Ba2PbSnO6 in P4/mmm by SCAN (remark: doubtful: it includes the strain energy of another functional's geometry) → formation energy from the elements -2.2 eV atom⁻¹
Zn2GaSc3O8 in Cm by DFT (PBEsol) → harmonic average of the effective mass of holes over crystal directions 1.166 m0